Computed values

DFT-r2SCAN predicts that orthorhombic NbFeP(010) surface (Pnma) (7.1 Å slab) (remark: doubtful: it includes the strain energy of another functional's geometry) has a surface energy of 2.72 J/m².

MACE-MPA-0 (machine-learned potential) predicts that orthorhombic Ca$_{2}$GaSi(010) surface (Amm2) (13.2 Å slab) has a surface energy of 0.84 J/m².

PET-OMat-S (machine-learned potential) predicts that tetragonal NbFeNi$_{2}$(100) surface (I4/mmm) (7.2 Å slab) has a surface energy of 2.31 J/m².

DFT-HSE06 gives tetragonal V$_{3}$Cr$_{5}$(110) surface (P4/mmm) (10.1 Å slab) (remark: doubtful: it includes the strain energy of another functional's geometry) a surface energy of 3.51 J/m².

DFT (LDA) gives the (100) surface of HgSe (Pmmn) (10.8 Å film) (remark: doubtful: it includes the strain energy of another functional's geometry) a surface energy of 0.28 J/m².

r2SCAN+rVV10 predicts that rhombohedral Sc$_{4}$NiCu$_{2}$Ga(11$\bar{2}$0) surface (R$\bar{3}$m) (9.1 Å slab) has a surface energy of 1.51 J/m².

DFT-HSE06 gives hexagonal CrRh$_{5}$(10$\bar{1}$0) surface (P$\bar{6}$2m) (16.0 Å slab) (remark: doubtful: it includes the strain energy of another functional's geometry) a surface energy of 2.75 J/m².

DFT (LDA) gives tetragonal Bi$_{2}$CuO$_{4}$(100) surface (I4/mmm) (7.8 Å slab) (remark: doubtful: it includes the strain energy of another functional's geometry) a surface energy of 1.02 J/m².

DFT-r2SCAN gives the (100) surface of Au2AgIn (I-4m2) (8.2 Å film) a surface energy of 0.94 J/m².

DFT-PBEsol predicts that tetragonal Ta$_{2}$NbO$_{6}$(101) surface (P4$_{2}$/mnm) (8.6 Å slab) has a surface energy of 1.72 J/m².

vdW-DF-C09 gives the (010) surface of BaCoTaO5 (C2/c) (9.5 Å film) (remark: doubtful: it includes the strain energy of another functional's geometry) a surface energy of 1.73 J/m².

SevenNet-l3i5+D3(BJ) (machine-learned potential) predicts that hexagonal CsNiBr$_{3}$(11$\bar{2}$0) surface (P6$_{3}$/mmc) (11.1 Å slab) has a surface energy of 0.24 J/m².